Calculated properties

bilayer of MoSiGeN4 (N-Si-N-Mo-N-Ge-N from the bottom) on WSi2N4 in AbBcBbA AbBcBbA stacking, anion positions in capital letters, lowest plane first, strained to remove the lattice mismatch by HSE06-D3(BJ) on r2SCAN+rVV10 geometries (remark: not checked against measurements; sensitive to the layer spacing, which this method didn't relax) -> relative energy with respect to AbBcBbA BcCaCcB stacking 94.28 meV per unit cell